Simulation summary

crystal; symmetry; case; functional; remark; result
Rb₂LiGaF₆; #225; -; r2SCAN; -; net magnetic moment μ 0.00 μ_B/atom
Li₂Tl₁₂TiNb₆O₂₄; #12; -; HSE06; -; V/N 21.0 A^3/atom
SnS; #62; -; HSE06+D3; with a line 81% as strong at 187 cm⁻¹; frequency ω of the mode with the highest IR intensity at the HSE06 level 150 1/cm
RbBeP; P63/mmc; -; r²SCAN+rVV10; -; V/N 22.1 A^3/atom
tetragonal scheelite BiVO₄; -; -; an optimally tuned hybrid (PBE-based); -; "tuned short-range Hartree–Fock exchange fraction 18.0 %; spread of the WF selected for tuning 1.07 Å²"
Pt2Te; Cmcm; -; r²SCAN+D4; -; net magnetic moment μ 0.00 μ_B/atom
ZnIn2As2Br2; Pmn21; -; r2SCAN; -; net magnetic moment μ 0.00 μ_B/atom
MnP-type PtGe; -; -; r2SCAN; -; "frequency shift per unit pressure of the highest Gamma-point phonon 1.96 cm⁻¹ per GPa; mode Grüneisen parameter of the highest-frequency zone-center phonon 1.25; pressure slope dν/dP of the highest-wavenumber Raman band 1.96 cm⁻¹ per GPa; min. mode Gruneisen parameter at Γ (wavenumbers over 50 cm⁻¹) 1.25; bulk modulus under hydrostatic pressure 161 GPa; maximum zone-center phonon frequency without the nonanalytic correction 252 1/cm"
Li₂PdAg₂; #123; -; rev-vdW-DF2; -; E_f -0.26 eV atom⁻¹
AlTa₇O₁₉; #12; -; HSE06; -; V/N 13.4 A^3/atom
GaAlGeSiAs2; P3m1; -; r²SCAN+rVV10; -; net magnetic moment μ 0.00 μ_B/atom
NaLiMgSiS₄; #7; temperature: 300; Boltzmann equation in the hybrid HSE06; -; "direction-averaged lattice thermal conductivity κ_lat at 300 K from the HSE06 phonon BTE 2.99 W/(m·K); LTC in the most thermally resistive direction at 300 K from the phonon Boltzmann equation at the HSE06 level 2.41 W/(m·K); anisotropy factor κ_lat(max)/κ_lat(min) at T = 300 K from the BTE with the HSE06 hybrid functional 1.61; average phonon broadening relative to mode frequency at 300 K from the BTE with the HSE06 hybrid functional 2.30 %; coherence fraction κC/κL at 300 K (HSE06, BTE) 9.00 %"
pseudowollastonite-type SrGeO₃; -; (101̄)-oriented surface; r2SCAN; -; surface energy γ 0.67 J/m^2
CaSnSe₂; #141; temperature: 300, bands: hse06, doping: 19; r²SCAN's bands fitted to HSE06's (with spin-orbit coupling); -; band gap Eg used in the calculation (HSE06 including spin–orbit interaction, overlap counted as negative) 0.91 eV
Sr₃Hg₃Sb₄; #220; temperature: 300; Boltzmann equation in r²SCAN; -; "BTE-calculated mean phonon thermal conductivity κph at 300 K using the r²SCAN functional 0.43 W/(m·K); κ_lat along the lowest-conductivity axis (T = 300 K, BTE, r²SCAN) 0.43 W/(m·K); lattice thermal conductivity anisotropy ratio κ_max/κ_min at 300 K (BTE, r2SCAN) 1.00; ⟨Γ/ω⟩ (phonon BTE, r2SCAN, 300 K) 4.25 %; wave-like tunneling fraction of the lattice thermal conductivity at 300 K from the Boltzmann transport equation with r2SCAN 28.47 %"
Rb₃CuO₂; #92; temperature: 300; Boltzmann equation in PET-MAD, on a structure that the potential relaxed and DFT didn't; -; average phonon broadening relative to mode frequency at 300 K from the BTE with a machine-learning force field 20.60 %